{"formula": "Mn₄P₆N₁₂S", "sg": "#217", "case": "at 300 K", "xc": "r2SCAN meta-GGA", "frequency at which the normalised accumulated lattice thermal conductivity for 100 nm crystallites reaches 50% [cm-1]": 98, "frequency at which the normalised accumulated lattice thermal conductivity for 100 nm crystallites reaches 90% [cm-1]": 414}
{"formula": "rocksalt LuN", "case": "conduction electrons", "xc": "HSE06 + spin-orbit coupling", "thermoelectric power at 900 K and a carrier density of 1e+18 cm⁻³ [μV/K]": -467, "thermoelectric power at 900 K and a carrier density of 1e+19 cm⁻³ [μV/K]": -368, "thermoelectric power at 900 K and a carrier density of 1e+20 cm⁻³ [μV/K]": -184}
{"formula": "FeRh4ZnAl2", "sg": "P4/mmm", "xc": "r2SCAN + spin-orbit coupling", "orbital moment of Fe for c-axis magnetisation [μB]": 0.056, "orbital moment of Rh for c-axis magnetisation [μB]": 0.015, "mL(Fe) with spins along the a direction [μB]": 0.052, "mL(Rh) with spins along the a direction [μB]": 0.015}
{"formula": "AgCuIn₂Se₄", "sg": "#82", "xc": "HSE06 + spin-orbit coupling", "intrinsic Seebeck coefficient at 600 K with DOS scattering [μV/K]": -626, "intrinsic Seebeck coefficient at 900 K with DOS scattering [μV/K]": -405}
{"formula": "Ca2Pd5Au4", "sg": "Fmmm", "xc": "r2SCAN meta-GGA", "principal EFG component Vzz at the Au site [×10²¹ V/m²]": -19.3, "EFG asymmetry parameter η at the Au site": 0.21}
{"formula": "LaIrSi₂", "sg": "#166", "case": "193Ir Mössbauer spectroscopy", "xc": "r2SCAN meta-GGA", "QS(Ir) [mm/s]": 3.31, "principal EFG component Vzz at the Ir site [×10²¹ V/m²]": 21.5, "EFG asymmetry parameter η at the Ir site": 0.00}
{"formula": "Pr₂Ru₂O₇", "sg": "#227", "case": "neutral Ru monovacancy (V_Ru), Ru-rich", "xc": "r2SCAN meta-GGA", "remark": "ends as Pr on Ru's site beside a vacancy of Pr", "defect formation enthalpy ΔHf [eV]": 3.08}
{"formula": "CdSnSbP", "sg": "I212121", "xc": "r2SCAN+rVV10", "root mean square displacement (RMSD) of Sb along the crystallographic a axis at 298 K [Å]": 0.116, "rms displacement u_rms of Sb along [010] at T = 298 K [Å]": 0.117, "rms displacement of Sb along c at 298 K [Å]": 0.110, "root mean square displacement (RMSD) of P along the crystallographic a axis at 298 K [Å]": 0.110, "rms displacement u_rms of P along [010] at T = 298 K [Å]": 0.108, "rms displacement of P along c at 298 K [Å]": 0.117}
{"formula": "LaRuIrGa₂", "sg": "#119", "xc": "r2SCAN meta-GGA", "principal EFG component Vzz at the Ir site [×10²¹ V/m²]": 30.0, "EFG asymmetry parameter η at the Ir site": 0.00, "unsigned quadrupole coupling constant (QCC) of Ir [MHz]": 592, "highest Ir NQR frequency [MHz]": 296}
{"formula": "La₂SnO₂S₃", "sg": "#62", "case": "conduction electrons", "xc": "HSE06 + spin-orbit coupling", "thermoelectric power at 300 K and a carrier density of 1e+18 cm⁻³ [μV/K]": -418, "thermoelectric power at 300 K and a carrier density of 1e+19 cm⁻³ [μV/K]": -227, "thermoelectric power at 300 K and a carrier density of 1e+20 cm⁻³ [μV/K]": -76, "thermoelectric power at 300 K and a carrier density of 1e+21 cm⁻³ [μV/K]": -48}
{"formula": "Sr₂Al", "sg": "#12", "xc": "r2SCAN meta-GGA", "crystal binding energy relative to isolated atoms [eV atom⁻¹]": 2.56, "density of states at the Fermi energy [per eV per atom]": 0.50, "γ_band [mJ/(mol K²)]": 3.57, "volumetric mass density [g/cm³]": 2.66}
{"formula": "BaYPt2Ga2", "sg": "P-3m1", "xc": "r2SCAN meta-GGA", "principal EFG component Vzz at the Pt site [×10²¹ V/m²]": 29.9, "EFG asymmetry parameter η at the Pt site": 0.00}